Calculated properties

Task: estimate the r2SCAN+rVV10 on rev-vdW-DF2 geometries result for an ordered monolayer of the aminosilane C10H17NSi (O-H* + R-SiMe2(NMe2) → O-SiMe2R* + HNMe2, R = phenyl) on Si(111), with one OH on each top Si atom (molecular coverage 3.13 nm⁻², 2 per periodic cell) (remark: this kind of calculation missed its lab check; such changes were mostly too negative; includes a rearrangement of the surface).
Answer: surface-dipole contribution to the work function change on coating (vacuum-level step, no band bending) -0.26 eV

Q: What does G0W0@ωB97X-D3(BJ)//ωB97X-D3(BJ) give for gaseous TiCp2Cl2 (name: dichlorobis(cyclopentadienyl)titanium) (remark: not checked against measurements)?
A: The electron binding energy of occupied level 13, numbered downward from the highest with degenerate levels taken together is 14.4 eV, the electron binding energy of occupied level 14, numbered downward from the highest with degenerate levels taken together is 14.4 eV, the electron binding energy of occupied level 15, numbered downward from the highest with degenerate levels taken together is 18.0 eV, the electron binding energy of occupied level 16, numbered downward from the highest with degenerate levels taken together is 18.5 eV, the electron binding energy of occupied level 17, numbered downward from the highest with degenerate levels taken together is 23.0 eV and the electron binding energy of occupied level 18, numbered downward from the highest with degenerate levels taken together is 23.2 eV.